crystal, space group, system, functional, result
W2Co5Ir5, No. 51, "(2,2) superlattice", GGA-PBEsol, mean distance from Co to its 12 nearest neighbours 2.583 Å
Ta2CoAgCu4, No. 11, "(2,2) superlattice", r²SCAN, mean distance from Co to its 12 nearest neighbours 2.613 Å; mean distance from Ag to its 12 nearest neighbours 2.750 Å
TiCoNiAl2, No. 6, "(1,1) superlattice", GGA-PBEsol, mean distance from Co to its 12 nearest neighbours 2.614 Å; mean distance from Ni to its 12 nearest neighbours 2.617 Å